r²SCAN predicts that monoclinic BaZn(SeO3)2 (space group P2_1/c, no. 14) has an effective electron mass at 10° to the c direction of 1.5 m_0, a m_e* (10° from a*) of 2.9 m_0 and an electron effective mass along b of 9.6 m_0.

r²SCAN+U+rVV10 predicts that Tl2NiBr6 (space group Fm-3m) has a DOS at E_F with SOC of 0.50 per eV per atom.

r²SCAN predicts that tetragonal La3MgIn2 (space group P4/mmm, no. 123) has a n(In 5p) per atom summed over filled states of 2.0 and a DOS-weighted average of E − E_F over occupied In 5p states of -1.36 eV.

r²SCAN gives Cu2AlGeS4 (space group I-42m) a modulus of the aluminum nuclear quadrupole coupling e²Qq/h of 1.40 MHz, a highest NQR transition frequency for Al of 0.420 MHz, a principal EFG component V_zz at the Ge site of 2.62 ×10²¹ V/m², an asymmetry parameter η of the Ge EFG tensor of 0.00, a modulus of the germanium nuclear quadrupole coupling e²Qq/h of 12.4 MHz and a highest NQR transition frequency for Ge of 2.07 MHz.

HSE06 gives CdMnSnCl6 (space group P-31c) a computed minimum vertical gap between the valence and conduction bands of 3.82 eV and a computed E_g (with SOC) of 3.66 eV.

r²SCAN gives DyV6Sn6 (space group P6/mmm) a ⟨V_Bader⟩(Dy) of 16.6 Å^3, a ⟨V_Bader⟩(V) of 13.0 Å^3 and a ⟨V_Bader⟩(Sn) of 24.1 Å^3.

r²SCAN gives monoclinic Zr3Ni3Ga8 (space group C2/m, no. 12) a resistivity × MFP, worst axis of 28.1 ×10⁻¹⁶ Ω m².

r²SCAN+U shifted to the HSE06 gap gives tetragonal Rb2MgNiF6 (space group P4/mmm, no. 123) an index of refraction at 589 nm for light polarized perpendicular to the c-axis of 1.50 and a n_c(589 nm) of 1.51.